First-principles data

amorphous InGaZnO4 (a-InGaZnO4), Zn atom (neighbours O at 1.89, 1.95 and 1.99 Å; H at 1.75 Å; nearest metal Ga at 2.97 Å; 1.75 Å from the defect) at an O vacancy holding one H (charge +1; as H on metal; the missing O was bonded to 1 In and 2 Zn; nearest metals Zn at 2.0 Å, In at 2.1 Å, Zn at 2.3 Å, Ga at 2.8 Å and Ga at 3.0 Å) by LAK ΔSCF on r²SCAN geometries (remark: not checked against measurements; a learned potential made the glass; without the cell's charged background, about 0.2 eV higher per unit of positive charge) → ΔE_B(Zn 2p) with respect to the pristine-film Zn average 0.23 eV
amorphous In-Zn-O with In:Zn = 2:1, In atom (neighbours O at 2.08, 2.11 and 2.14 Å; nearest metal In at 3.39 Å; 2.0 Å from the defect) with the most spin in its sphere at an O vacancy (charge +1; the missing O was bonded to 3 In; nearest metals In at 2.0 Å, In at 2.1 Å, In at 2.9 Å, In at 3.2 Å and In at 3.7 Å) by r²SCAN (remark: not checked against measurements; a learned potential made the glass; it may ionize in a larger cell; this method's Ga and In couplings were 30 to 70% too small in two measured radicals; the isotropic part lacks core polarization; this form is never the stable one in HSE06) → ¹¹⁵In isotropic hyperfine coupling constant 3698 MHz, smallest-magnitude principal value of the ¹¹⁵In hyperfine tensor 3638 MHz, middle eigenvalue of the In-115 hyperfine matrix (ordered by magnitude) 3642 MHz, principal value of A(¹¹⁵In) with the largest magnitude 3814 MHz
amorphous In-Zn-O with In:Zn = 1:1, O atom (bonded to 3 In and 1 Zn; 3.40 Å from the defect) at interstitial H (charge -1; as a hydroxyl; nearest metals In at 2.6 Å, In at 2.6 Å, Zn at 2.7 Å, In at 2.7 Å and In at 2.9 Å) by LAK on r²SCAN geometries (remark: such values missed their lab check; a learned potential made the glass; it may ionize in a larger cell; metals trap two of the electrons, and in HSE06 such forms are almost never as stable as charge +1) → ¹⁷O quadrupole coupling constant (C_Q) -1.61 MHz
surface reaction Al(CH3CH(CH2)CH3)F(ads) → Al(CH3CH(CH2)CH3)(ads) + F(ads) on CoAl(110) with Al/Co termination by r²SCAN+rVV10//rev-vdW-DF2 (remark: this method puts whole depositions too far uphill; the slab's lower magnetic state isn't used) → reaction energy E_rxn, non-interacting separate adsorbates 0.38 eV
clean TiN(100), F atom (in F5Mo; bonded to Mo, and to Ti of the surface; one of 4 alike) of the adsorbed product of the step MoF6 → MoF5* + F*, surface concentration Γ = 0.86 nm⁻² by r²SCAN ΔSCF on r²SCAN+rVV10 geometries (remark: not checked against measurements; the program warned about the relaxation's electronic state; may be in another magnetic state; the product may have lower forms; may include a change of magnetic state) → F 1s core-electron binding energy shift (ΔCEBE) relative to F bound to Mo in an isolated MoF6 molecule once the adsorbate-free substrate's work function is added -6.41 eV, final-state relaxation contribution to the F 1s chemical shift from fluorine bonded to molybdenum in the free MoF6 molecule, vacuum-referenced by adding the adsorbate-free surface's work function -2.99 eV
methylated amorphous SiO2 with 2.8 Si-CH3/nm² and 1.4 OH/nm² (model of SiOCH), reaction [C4H9O3P]H* + MoO2Cl2 → [C4H9O3P]MoO2Cl* + HCl at a full inhibitor layer of butylphosphonic acid (bound by BuPO3H2 + OH* → PC4H10O3* + H2O; 0.7 per nm²), slab cell with a surface area of 1.45 nm² by rev-vdW-DF2//r²SCAN+rVV10 (remark: not checked against measurements; one patch of a glass that a learned potential made; the slab may have a lower form) → net reaction energy with reactants and products at infinite separation -0.14 eV
H interstitial defect in amorphous In2O3, 180-atom cell, configuration 4, Fermi energy at the conduction band edge, ½H2 reference by HSE06 (relaxed in HSE06) (remark: a learned potential made the glass; not checked against measurements) → formation energy at the most stable site in charge state +1 -1.68 eV, formation energy at the most stable site in charge state -1 (hydride only at charge -1) 0.60 eV
4H-SiC (P63mc), Se on C's site, on the hexagonal site of C, net spin 0 μB at charge +2 and 1 μB at charge +1 by HISS (remark: such values missed their lab check) → Franck–Condon energy E_FC in final charge state +2, from the ground-state geometry of initial charge state +1 0.77 eV, S (q = +2, from the q = +1 geometry) 14, effective phonon energy at charge +2, +2/+1 configuration coordinate 51 meV, effective phonon energy at charge +1, +2/+1 configuration coordinate 44 meV, PL FWHM (0 K, hole capture, initial charge +1) 0.51 eV
MgO, Sc replacing Mg by HSE06 (remark: less sure for a partly filled d or f shell; the host's gap may be too narrow; this method missed its lab check) → (+1/0) level relative to the valence band maximum 6.27 eV, (+1/0) level's depth below the conduction band minimum 0.27 eV
oxygen vacancy with 2 incorporated hydrogen atoms near the interface of amorphous Al2O3 on amorphous InGa3Zn2O8, a-Al2O3 side of interface 1, d = 5.2 Å by TASK (remark: one site in one model; one charge is only metastable; the passivant doesn't stay bonded at the defect; the same calculation in HSE06 missed its lab check) → (+4/+3) charge transition level above the VBM of amorphous InGa3Zn2O8 3.79 eV, (+3/+2) charge transition level above the VBM of amorphous InGa3Zn2O8 -0.96 eV
H/Si(100)-(2×1) (1 H per dimer atom) + HCl (1.7 nm⁻²), recoil ejection of Cl from the surface, 4.899 eV primary knock-on atom Cl in the topmost position, 1 Cl–Si bond to the slab, directed along the normal toward vacuum, 1.18 nm² cell, 0 K, one simulation by r²SCAN molecular dynamics → site-projected magnetic moment of the Cl (atomic spheres) at 10.28 fs 0.00 μ_B, site-projected magnetic moment of the Cl (atomic spheres) at 22.79 fs 0.00 μ_B, site-projected magnetic moment of the Cl (atomic spheres) at 38.19 fs 0.00 μ_B, site-projected magnetic moment of the Cl (atomic spheres) at 55.79 fs 0.36 μ_B, site-projected magnetic moment of the Cl (atomic spheres) at 79.99 fs 0.46 μ_B, site-projected magnetic moment of the Cl (atomic spheres) at 108.59 fs 0.47 μ_B
amorphous In-Ga-Zn oxide (In:Ga:Zn = 10:1:1), O atom (bonded to 3 In; 3.07 Å from the defect) at an O vacancy holding one H (charge +1; as H on metal; the missing O was bonded to 3 In; nearest metals In at 2.1 Å, In at 2.2 Å, In at 2.3 Å, In at 3.5 Å and In at 3.8 Å) by r²SCAN (remark: such values missed their lab check; a learned potential made the glass) → ¹⁷O quadrupole coupling constant (C_Q) 6.31 MHz, electric field gradient asymmetry parameter 0.29